Computed values

Task: estimate the DD-RSH-CAM result for the point defect Mnᵢ in 2H-MoTe₂ (space group P6₃/mmc, No. 194) (remark: this charge state isn't settled).
Answer: shortest Mn–Te bond length, q = +1 2.78 Å and shortest Mn–Mo bond length, q = -1 2.43 Å